First-principles data

r2SCAN+rVV10 shifted to the HSE06 gap run on C13H18O2S5 (space group No. 15) finished: refractive index n for 589 nm light polarised almost normal to the a–b plane = 1.68, refractive index at 589 nm in a direction 5° from the a axis = 2.05, RI at 589 nm (along b) = 2.13
r2SCAN shifted to the HSE06 gap run on NaCm(SO4)2 (space group No. 2) finished: principal refractive index at 589 nm (axis inclined 17° to c) = 1.64, n (λ = 589 nm, E at 10° to b) = 1.65, refractive index at 589 nm in a direction 13° from the a axis = 1.68
r2SCAN+U shifted to the HSE06 gap run on MnTiV2O6 (space group P1) finished: principal refractive index at 589 nm (axis inclined 52° to c) = 2.44, refractive index at 589 nm in a direction 10° from the a axis = 2.54, principal refractive index at 589 nm (axis inclined 44° to c) = 2.73
r2SCAN shifted to the HSE06 gap run on BaCuO2(O2) (space group P-1) finished: principal refractive index at 589 nm (axis inclined 42° to c) = 1.95, RI (λ = 589 nm, close to the ac-plane normal) = 2.27, refractive index at 589 nm in a direction 40° from the a axis = 2.74
r2SCAN+U shifted to the HSE06 gap run on BaNiPuO6 (space group No. 14) finished: principal refractive index at 589 nm (axis inclined 5° to c) = 2.25, refractive index nearly perpendicular to (100) at a wavelength of 589 nm = 2.58, RI at 589 nm (along b) = 2.60
r2SCAN shifted to the HSE06 gap run on rhombohedral erbium oxide fluoride finished: ordinary index n_o at 589 nm (E ⊥ c) = 1.79, refractive index n_c at 589 nm = 1.77
r2SCAN+rVV10 shifted to the HSE06 gap run on C5H4N2O7U (space group No. 14) finished: refractive index at 589 nm in a direction 37° from the a axis = 1.68, RI at 589 nm (along b) = 1.92, principal refractive index at 589 nm (axis inclined 35° to c) = 1.94
r2SCAN+rVV10 shifted to the HSE06 gap run on tellurium disulfide (space group No. 164) finished: ordinary index n_o at 589 nm (E ⊥ c) = 5.56, refractive index n_c at 589 nm = 4.28
r2SCAN shifted to the HSE06 gap+SOC run on CaLaNpO6 (space group No. 163) finished: ordinary index n_o at 589 nm (E ⊥ c) = 2.16, refractive index n_c at 589 nm = 2.07
r2SCAN+rVV10 shifted to the HSE06 gap run on LiAlPo2 (space group No. 122) finished: ordinary index n_o at 589 nm (E ⊥ c) = 3.00, refractive index n_c at 589 nm = 3.14
r2SCAN+U shifted to the HSE06 gap run on Sr6Cr2RuO12 (space group No. 2) finished: refractive index at 589 nm in a direction 11° from the a axis = 1.87, principal refractive index at 589 nm (axis inclined 29° to c) = 2.07, refractive index for 589 nm light polarised perpendicular to (010) = 2.49
r2SCAN shifted to the HSE06 gap run on Rb2Sr2NpO6 (space group No. 12) finished: index of refraction at 589 nm for light polarized perpendicular to the ab-plane = 1.73, refractive index n_a at 589 nm = 1.79, RI at 589 nm (along b) = 1.81
r2SCAN+U shifted to the HSE06 gap run on dilithium manganese silicate (space group No. 7) finished: refractive index n for 589 nm light polarised almost normal to the a–b plane = 1.68, RI at 589 nm (along b) = 1.69, refractive index at 589 nm in a direction 5° from the a axis = 1.69
r2SCAN+U shifted to the HSE06 gap run on RaMn2O3 (space group No. 71) finished: refractive index n_a at 589 nm = 2.10, RI at 589 nm (along b) = 2.10, refractive index n_c at 589 nm = 2.13
r2SCAN shifted to the HSE06 gap+SOC run on P2TeO6F2 (space group P-3) finished: ordinary index n_o at 589 nm (E ⊥ c) = 1.83, refractive index n_c at 589 nm = 1.77
r2SCAN shifted to the HSE06 gap run on Cs2Ca3(SO4)4 (space group No. 14) finished: refractive index at 589 nm in a direction 25° from the a axis = 1.57, RI at 589 nm (along b) = 1.58, principal refractive index at 589 nm (axis inclined 54° to c) = 1.59
r2SCAN shifted to the HSE06 gap run on zinc monoselenide (space group No. 160) finished: ordinary index n_o at 589 nm (E ⊥ c) = 2.62, refractive index n_c at 589 nm = 2.63 [measured: ZnSe (F-43m): refractive index = 2.4 (mean value); ZnSe (cubic, F-43m): refractive index = 2.6 (single crystal, at 633 nm)]
r2SCAN+rVV10 shifted to the HSE06 gap run on Na2NpSbTe4 (space group No. 10) finished: index of refraction at 589 nm for light polarized perpendicular to the ab-plane = 3.28, refractive index n_a at 589 nm = 3.88, RI at 589 nm (along b) = 4.13
r2SCAN+rVV10 shifted to the HSE06 gap run on K2Ag2SnTe4 (space group Fmm2) finished: refractive index n_a at 589 nm = 3.01, RI at 589 nm (along b) = 3.97, refractive index n_c at 589 nm = 4.48
r2SCAN shifted to the HSE06 gap run on SrCaCuF6 (space group No. 163) finished: ordinary index n_o at 589 nm (E ⊥ c) = 1.42, refractive index n_c at 589 nm = 1.41
r2SCAN+rVV10 shifted to the HSE06 gap run on RbPbScCl6 (space group No. 163) finished: ordinary index n_o at 589 nm (E ⊥ c) = 1.83, refractive index n_c at 589 nm = 1.76
r2SCAN+U shifted to the HSE06 gap run on MnInCl2F (space group P4/mmm) finished: ordinary index n_o at 589 nm (E ⊥ c) = 2.16, refractive index n_c at 589 nm = 2.19
r2SCAN shifted to the HSE06 gap run on Ba3SeO6 (space group R-3) finished: ordinary index n_o at 589 nm (E ⊥ c) = 1.96, refractive index n_c at 589 nm = 1.95
r2SCAN+U shifted to the HSE06 gap run on Ba3CoSb2O9 (space group P63/mmc) finished: ordinary index n_o at 589 nm (E ⊥ c) = 2.00, refractive index n_c at 589 nm = 2.01